Computed values

Task: estimate the r2SCAN with HSE06 band edges result for a Li antisite on the Ta site in β-trilithium tantalate.
Answer: zero-phonon line (ZPL) for hole capture at q = -4 3.23 eV, structural relaxation energy after a defect of charge -4 captures a hole 1.19 eV, mean phonon energy of the q → q + 1 hole-capture transition with q = -4 63 meV, lower bound on the Huang–Rhys factor S for hole capture in charge state -4 18.9, classical hole capture barrier (q = -4) 0.88 eV and peak emission energy Eem for hole capture at charge -4 (if radiative) 2.04 eV

Task: estimate the r2SCAN with HSE06 band edges result for vanadium substituting for Ti in rutile (titanium(IV) oxide).
Answer: zero-phonon line (ZPL) for hole capture at q = 0 1.82 eV, structural relaxation energy after a defect of charge 0 captures a hole 0.82 eV, mean phonon energy of the q → q + 1 hole-capture transition with q = 0 77 meV, lower bound on the Huang–Rhys factor S for hole capture in charge state 0 10.6, classical hole capture barrier (q = 0) 0.31 eV and peak emission energy Eem for hole capture at charge 0 (if radiative) 1.00 eV

Q: What does r2SCAN with HSE06 band edges give for the O vacancy in trigonal Ba₂BO₃Br [P3̄m1] (remark: further charges may be stable)?
A: The zero-phonon line (ZPL) for hole capture at q = +1 is 2.62 eV and the structural relaxation energy after a defect of charge +1 captures a hole is 1.90 eV.

Task: estimate the r2SCAN with HSE06 band edges result for Cl on O's site in InNbO4 [P2/c] (site 4g at 0.24 0.12 0.6).
Answer: zero-phonon line (ZPL) for hole capture at q = 0 3.91 eV, structural relaxation energy after a defect of charge 0 captures a hole 0.84 eV, mean phonon energy of the q → q + 1 hole-capture transition with q = 0 73 meV, lower bound on the Huang–Rhys factor S for hole capture in charge state 0 11.6, classical hole capture barrier (q = 0) 2.81 eV and peak emission energy Eem for hole capture at charge 0 (if radiative) 3.07 eV